{"compound": "trigonal TaWN (tantalum tungsten nitride)", "space_group": "P31m", "method": "PBEsol", "elastic stiffness coefficient c33 [GPa]": 455.3, "elastic stiffness coefficient c44 [GPa]": 182.0, "polycrystalline Poisson's ratio ν (Hill average)": 0.305, "isotropic aggregate VP [km/s]": 5.590, "isotropic aggregate VS [km/s]": 2.958, "θD from elastic constants [K]": 423.0}
{"compound": "Fe3GaSi2", "space_group": "P6/mmm", "method": "PBEsol", "elastic stiffness coefficient c33 [GPa]": 324.3, "elastic stiffness coefficient c44 [GPa]": 92.96, "highest zone-center phonon frequency of the computed cell [cm-1]": 478.5, "maximum atom-resolved spin moment [μB]": 1.501, "polycrystalline Poisson's ratio ν (Hill average)": 0.255, "isotropic aggregate VP [km/s]": 7.144}
{"compound": "trigonal BaCaZn2Si2 (barium calcium zinc silicide)", "space_group": "P-3m1", "method": "HSE06", "elastic stiffness coefficient c33 [GPa]": 64.61, "elastic stiffness coefficient c44 [GPa]": 38.75, "polycrystalline Poisson's ratio ν (Hill average)": 0.180, "isotropic aggregate VP [km/s]": 5.035, "isotropic aggregate VS [km/s]": 3.144, "θD from elastic constants [K]": 357.4}
{"compound": "rhombohedral BSeTa", "space_group": "R-3m", "method": "rVV10", "elastic stiffness coefficient c33 [GPa]": 82.56, "elastic stiffness coefficient c44 [GPa]": 19.96, "polycrystalline Poisson's ratio ν (Hill average)": 0.243}
{"compound": "ScPd5Si", "space_group": "P4/mmm", "method": "PBEsol", "elastic stiffness coefficient c33 [GPa]": 274.4, "elastic stiffness coefficient c44 [GPa]": 73.99, "polycrystalline Poisson's ratio ν (Hill average)": 0.316, "isotropic aggregate VP [km/s]": 5.406, "isotropic aggregate VS [km/s]": 2.802, "θD from elastic constants [K]": 377.3}
{"compound": "tetragonal HfTi3P2 (hafnium titanium phosphide)", "space_group": "I4mm", "method": "PBEsol", "elastic stiffness coefficient c33 [GPa]": 337.6, "elastic stiffness coefficient c44 [GPa]": 90.11, "Drude ħω_p (rms average over x, y and z) [eV]": 3.814, "in-plane Drude plasma frequency [eV]": 4.375, "c-axis Drude plasma frequency [eV]": 2.316, "product of resistivity and electron mean free path, averaged over directions [10⁻¹⁶ Ω m²]": 14.38}
{"compound": "tetragonal Sc2Rh4Cu2B (scandium rhodium copper boride)", "space_group": "I4/mmm", "method": "PBEsol", "elastic stiffness coefficient c33 [GPa]": 263.4, "elastic stiffness coefficient c44 [GPa]": 63.31, "polycrystalline Poisson's ratio ν (Hill average)": 0.332, "isotropic aggregate VP [km/s]": 5.710, "isotropic aggregate VS [km/s]": 2.864, "θD from elastic constants [K]": 403.0}
{"compound": "tetragonal Zr2Ti2PbSb (zirconium titanium lead antimonide)", "space_group": "I4mm", "method": "HSE06", "elastic stiffness coefficient c33 [GPa]": 201.1, "elastic stiffness coefficient c44 [GPa]": 62.46, "polycrystalline Poisson's ratio ν (Hill average)": 0.293, "isotropic aggregate VP [km/s]": 4.947, "isotropic aggregate VS [km/s]": 2.676, "θD from elastic constants [K]": 323.1}
{"compound": "Rh3Si", "space_group": "I4/mcm", "method": "PBEsol", "elastic stiffness coefficient c33 [GPa]": 435.7, "elastic stiffness coefficient c44 [GPa]": 91.11, "polycrystalline Poisson's ratio ν (Hill average)": 0.331, "isotropic aggregate VP [km/s]": 6.164, "isotropic aggregate VS [km/s]": 3.099, "θD from elastic constants [K]": 438.3}
{"compound": "hexagonal HfPtGa intermetallic", "space_group": "P-6m2", "method": "PBEsol", "elastic stiffness coefficient c33 [GPa]": 185.1, "elastic stiffness coefficient c44 [GPa]": 70.37, "highest zone-center phonon frequency of the computed cell [cm-1]": 231.2, "polycrystalline Poisson's ratio ν (Hill average)": 0.308, "isotropic aggregate VP [km/s]": 4.258, "isotropic aggregate VS [km/s]": 2.241}
{"compound": "hexagonal Ti3In3Al2 intermetallic", "space_group": "P-62m", "method": "HSE06", "elastic stiffness coefficient c33 [GPa]": 183.1, "elastic stiffness coefficient c44 [GPa]": 97.97, "polycrystalline Poisson's ratio ν (Hill average)": 0.231, "isotropic aggregate VP [km/s]": 5.607, "isotropic aggregate VS [km/s]": 3.317, "θD from elastic constants [K]": 414.6}
{"compound": "hexagonal La2CuAgGe2 (lanthanum copper silver germanide)", "space_group": "P-6m2", "method": "PBEsol", "elastic stiffness coefficient c33 [GPa]": 100.9, "elastic stiffness coefficient c44 [GPa]": 47.72, "Drude ħω_p (rms average over x, y and z) [eV]": 2.131, "in-plane Drude plasma frequency [eV]": 2.472, "c-axis Drude plasma frequency [eV]": 1.188, "product of resistivity and electron mean free path, averaged over directions [10⁻¹⁶ Ω m²]": 52.47}